DFT results

We ran PBE on AuUSe in I4/mmm and found that its ΔH_f is -0.7 eV/atom. We ran r²SCAN+rVV10 on RbKSnS2 in Pnma and found that its volume per atom is 32 Å³/atom. We ran PBE on Cr2CoP in I-42m and found that its volume per atom is 11 Å³/atom. When TlAgCd2Te3 in R3m is calculated with HSE06, the theoretical minimum direct band gap is 0.35 eV. We ran r²SCAN on Fe11Co3Sn2 in Pm-3m and found that its net magnetization is 2.3 μB per atom. We ran r²SCAN+U on KVO2 in I-42d and found that its volume per atom is 16 Å³/atom. We ran PBE on SmLuS2F2 in P63mc and found that its density is 5.91 g/cc and its decomposition energy (negative if stable) is 20 meV per atom. We ran r²SCAN on SrCuMnAsO6 in C2 and found that its density is 4.82 g/cc, its decomposition energy (negative if stable) is 135 meV per atom and its cohesive energy (E_coh) is 4.69 eV/atom. We ran r²SCAN on Na2Cu5S5 in P63/mmc and found that its ΔH_f is -0.6 eV/atom. When CsAuHg in P213 is calculated with r²SCAN, the ΔH_f is -0.3 eV/atom. We ran r²SCAN on VGa3Al6 in P63/m (spin-restricted) and found that its theoretical bandgap is 0.0 eV. We ran r²SCAN on La3B2N4 in Immm and found that its volume per atom is 14 Å³/atom.